Calculated properties

Al2PSb (space group Cm) | PBE | volume per atom 25.2 Å³ per atom
MgGeN2 (space group R3m) | PBEsol (remark: without LO-TO splitting) | top zone-centre optical mode 820 cm⁻¹
hexagonal-diamond germanium, Vac_{Ge}^0, 48-atom cell, from the pure elements | vdW-DF-cx (remark: doubtful: it includes the strain energy of another functional's geometry) | E_f 1.59 eV; vs expt.: Ge (Fd-3m): vacancy formation energy = 2 eV (from quenched-in acceptor attributed to vacancy, quenching)
Ti6CN5 (space group Cmmm, No. 65), Vac_{Ti}^0 (site 4 of 4), 24-atom cell, from the pure elements | r2SCAN (remark: doubtful: it includes the strain energy of another functional's geometry) | E_f 4.59 eV
C15 YIr2 (space group Fd-3m), Co substituting for Ir, 1 in 16 | PBEsol | lattice constant a 7.468 angstrom | doped-site bond distance d_avg, averaged over the 6 nearest neighbours 2.577 angstrom | ΔV/V (per-atom volumes) -1.112 %
MoIn2O6 (space group P42/mnm, No. 136), (001) surface, 19.3 Å film | r2SCAN | valence band maximum below the vacuum level 4.88 eV
SnSeO4, two-dimensional (2D) nanosheet | PBE0@PBE | calculated bandgap 5.49 eV
ZrHfGe2O8 (space group I-4, No. 82), Cl_{O} (site 2 of 2), 1 in 16 | LDA | calculated width of the largest electronic gap close to EF 2.896 eV | calculated energy gap between occupied and unoccupied states 0.000 eV
low cristobalite (silica) | PBEsol | lattice constant a 5.017 angstrom; vs expt.: a = 4.969, c = 6.925 Å (α-cristobalite)
KAgBr2 (space group P-3m1) | PBE+D3 | direction-averaged hole mass mh (harmonic mean) 1.105 m_e
NbWMo (space group Fmm2), (100) surface, 8.0 Å film | MACE-MPA-0 (machine-learned potential) | surface energy per unit area 3.18 J/m²
ω-titanium, (11-20) surface, 9.0 Å film | PBEsol | mean density of states in a window of roughly ±0.2 eV centred on EF 1.523 states/eV per atom
Si2CO6 (space group C222) | PBEsol (remark: doubtful: the cell and its end members may not have kept one structure) | energy of mixing ΔE_mix (reference states: SiO2 and CO2, both in space group P6222) -9.676 meV per atom
Ti3Hf3N4O6 (space group Amm2, No. 38), P_{O} (next to 1 Hf and 2 Ti), 1 in 18 | r2SCAN | lattice constant a 10.19 angstrom | unit-cell edge length b 3.930 angstrom | unit cell dimension c 10.32 angstrom | ΔV/V (per-atom volumes) 1.462 %
SnHfO4 (space group P21/c, No. 14), (001) surface, 10.7 Å film | PBEsol | E_vac − E_CBM 4.36 eV
Al2Lu2GeSi (space group Imm2, No. 44), (100) surface, 4.0 Å film | PBEsol | average distance from each atom to its closest neighbor 2.616 angstrom | height difference between the highest and lowest nuclei in the film 2.730 angstrom | min. internuclear distance 2.427 angstrom
CuAl (space group P4/mmm, No. 123), H_{i}^0, 32-atom cell, Al-rich | PET-MAD-S 1.6 (machine-learned potential) (remark: doubtful: it relaxed to a cell whose proportions differ from the given one's by over 8%) | E_f 1.09 eV
W3Ge2Si4 (space group Fmm2, No. 42) | LDA | mean density of states in a window of roughly ±0.2 eV centred on EF 0.132 states/eV per atom
ZnMg2O3 (space group Immm, No. 71) | SevenNet-0 (machine-learned potential) | formation energy from the elements -2.27 eV/atom
Al2GaScO6 (space group R3, No. 146) | PBEsol (remark: doubtful: it includes the strain energy of another functional's geometry) | formation energy from the elements -2.81 eV/atom
InGaZnO4 (space group R3m), Sn substituting for Ga, 1 in 4 | r2SCAN | lattice constant a 3.357 angstrom | unit cell dimension c 25.99 angstrom | doped-site bond distance d_avg, averaged over the 5 nearest neighbours 2.031 angstrom | ΔV/V (per-atom volumes) 3.711 %
Al2CaSi2 (space group P-3m1, No. 164), (11-20) surface, 8.3 Å film | PBE | surface energy per unit area 0.86 J/m²
GeSc2SeTe3 (space group Imm2), (010) surface, 5.7 Å film | r2SCAN | calculated bandgap 0.48 eV
diphosphorus triselenide (space group P21/c, No. 14), two-dimensional (2D) nanosheet, 2 layers | LDA | valence band maximum below the vacuum level 5.22 eV